First-principles data

We ran r2SCAN on CaAu4In2Al [#166] and found that its N(EF) with SOC is 0.30 per eV per atom. We ran r2SCAN on MgZn2Sb2 [#164] and found that its N(EF) with SOC is 0.12 per eV per atom. We ran r2SCAN on HfFe2Al5 [#139] and found that its N(EF) with SOC is 0.44 per eV per atom and its E_coh (SOC) is 4.46 eV atom⁻¹. When HfZrPdZn [#99] is calculated with r2SCAN, the N(EF) with SOC is 0.71 per eV per atom. When Y5Al2Sb [#140] is calculated with r2SCAN, the N(EF) with SOC is 0.90 per eV per atom. We ran r2SCAN on Ag4Au5Zn [P4/mmm] and found that its N(EF) with SOC is 0.28 per eV per atom. When Y8NiSn2 [#12] is calculated with r2SCAN, the N(EF) with SOC is 0.78 per eV per atom. We ran r2SCAN on Sc3Pd12Bi [#123] and found that its N(EF) with SOC is 0.43 per eV per atom. We ran r2SCAN on Hf5CoSn3 [P63/mcm] and found that its N(EF) with SOC is 0.68 per eV per atom. When Ba2Pt4Ge3Bi [#115] is calculated with r2SCAN, the N(EF) with SOC is 0.47 per eV per atom. We ran r2SCAN on KAu4Sn6 [#70] and found that its N(EF) with SOC is 0.29 per eV per atom. When Ag3Au4Ga4 [#2] is calculated with r2SCAN, the N(EF) with SOC is 0.29 per eV per atom. When PrPdSn [Pnma] is calculated with r2SCAN, the N(EF) with SOC is 0.66 per eV per atom. When Pd7Al2Sn [#139] is calculated with r2SCAN, the N(EF) with SOC is 0.26 per eV per atom. We ran r2SCAN on TaWB [#63] and found that its N(EF) with SOC is 0.23 per eV per atom and its E_coh (SOC) is 7.69 eV atom⁻¹. We ran r2SCAN on Sc6Fe2Sn [#71] and found that its N(EF) with SOC is 0.73 per eV per atom.